DFT results

1. reconstructed clean monoclinic HfO2(001) after O → 2 Cl replacement at a density of 5.7 per nm², recoil ejection of HfCl from the surface, HfCl kicked as a whole normal to and out of the surface, 2 Hf-O and 3 Hf-Cl bonds to the surface, Hf lying 2.26 Å below the top atom, 1.06 nm² lateral cell, 0 K: r2SCAN molecular dynamics (remark: not checked against measurements; may be off, as the trajectory didn't conserve energy well; the threshold for a recoil of one of its atoms alone could be quite different) E_th (Hf ejected as HfCl2O) 10.2 eV
2. oxygen interstitial near the heterointerface of an amorphous HfO2 film on amorphous In2O3, 2.5 Å from interface 1 in a-HfO2, coordinated by 2 Hf and 1 O in the +2 charge state and by 3 Hf in the -2 charge state: TASK (remark: one site in one model; a metastable level in HSE06; the same calculation in HSE06 missed its lab check) defect level (+1/0) above E_V of a-In2O3 0.17 eV
3. GaAs (001) (clean, c(4x4) alpha phase), reaction Sb2(g) → Sb2* (adsorption of a growth species), surface supercell of 1.28 nm²: r2SCAN+rVV10 (remark: not checked against measurements) ΔE_ads (negative when energetically favorable) -2.01 eV
4. tetragonal ordered Mg0.5Zn0.5Se (P-4m2), K interstitial (K_i), alloy with an ordered atomic arrangement: HSE06 (remark: the guest may have taken a host atom's site; this charge state isn't settled) shortest K–Se separation, defect charge -1 2.89 angstrom
5. amorphous multicomponent oxide with In, Ga and Zn cations in a mole ratio of 1:2:1, Zn atom (bonded to 6 O at 1.99 to 2.36 Å), defect-free, melt-quenched sample 7: r2SCAN with semicore states (remark: such values missed their lab check; a learned potential made the glass) ⁶⁷Zn NMR quadrupolar coupling parameter C_Q -22.1 MHz
6. amorphous multicomponent oxide with In, Ga and Zn cations in a mole ratio of 1:4:1, O atom (bonded to 1 In and 2 Ga; 2.95 Å from the defect) at an O vacancy with one H 2.0 Å away (charge -1; as H on metal; the missing O was bonded to 1 In and 2 Ga; the metals nearest to the vacant site are Ga at 1.5 Å, In at 1.6 Å, Ga at 2.3 Å, Ga at 3.3 Å and Zn at 3.6 Å): LAK on r2SCAN geometries (remark: such values missed their lab check; a learned potential made the glass; metals trap two of the electrons, and in HSE06 such forms are almost never as stable as charge +1) ¹⁷O quadrupolar coupling constant C_Q 5.82 MHz
7. hexagonal aluminum nitride (P63mc), (10-10) cleavage with Si replacing N atoms at the fracture plane, wurtzite phase, Si areal density 1.62 nm⁻², i.e. 1 per 4 in-plane primitive cells, no net charge, cleavage between atomic layers separated by 1.79 Å, mixed Al/N termination on each side: r²SCAN (remark: not checked against measurements) change in work of separation per Si solute atom vs. the undoped crystal, without surface relaxation -3.23 eV, ideal cleavage strength (rigid separation) 39.8 GPa, relative shift of the maximum traction from the pure-crystal value -10.6 %
8. unpassivated, adsorbate-free Ge(001) surface, 2×1, reaction SnH4(g) → SnH3* + H* (dissociative adsorption; SnH3 goes to the Sn atom and H to the Ge atom) at the two atoms of one dimer (bare Ge and bare Sn), surface supercell of 2.56 nm²: rev-vdW-DF2//r2SCAN+rVV10 (remark: r2SCAN+rVV10 missed its lab check on barriers; one fragment hasn't reached its own site) E_a (relative to the adsorbed state) 0.22 eV, energy of the transition state above the separated reactants -0.22 eV, overall activation energy, largest rise from any state to a later one 0.22 eV
9. hydroxylated α-cristobalite SiO2(101) (single silanols, 4.9 OH/nm²), band of the antisymmetric Si-C stretch of CH3 bonded to Si (mixed with the rock of CH3 bonded to Si; skeletal bend at Si bonded to two C, N and O; one mode per cell) at the reacting site after the step O-H* + SiMe3(NEt2) → O-SiMe2(NEt2)* + CH4, simulation cell of 1.6 nm²: r2SCAN+rVV10 (remark: such values missed their lab check in r2SCAN+rVV10; the product may have lower forms) harmonic frequency 803 cm-1
10. AlCpCl2 adsorbed on Al/Cu-terminated θ-CuAl2(101): r2SCAN+rVV10//rev-vdW-DF2 (remark: the same calculation in rev-vdW-DF2 missed its lab check) adsorption energy, with more negative values meaning stronger binding -1.80 eV, E_f (vs. Al(s), CH4(g), HCl(g), H2(g)) 2.42 eV
11. hexagonal tantalum nitride (P-62m), Cr diffusion via vacancies, Ta-site species + V_Ta pair, chemical-potential range cut off by elemental precipitation or spontaneous vacancies, stability against other compounds not imposed: PBEsol on r2SCAN geometries (remark: the same calculation in r2SCAN missed its lab check; may not be converged with the cell's size; diffusion in real samples may be far faster) Ta-rich activation energy for diffusion via equilibrium vacancies 7.43 eV, N-rich activation energy for diffusion via equilibrium vacancies 4.75 eV
12. tetragonal hafnium silicate (I41/amd), B atom occupying a Si lattice site (B_Si), total magnetic moment 1 μB for q = 0 and 0 μB for q = -1: HISS total mass-weighted distortion ΔQ (0/-1) 3.99 amu^½ Å, maximum atomic displacement between charge states 0 and -1 0.45 angstrom